Computed values

Al4Sb3As (P-43m), Au on Al's site, an ordered alloy | r2SCAN+rVV10 (remark: this charge state isn't settled) | distance from the Au atom to its nearest neighbour, As (charge 0) 2.50 Å | displacement of the Au atom from the lattice site (charge 0) 0.19 Å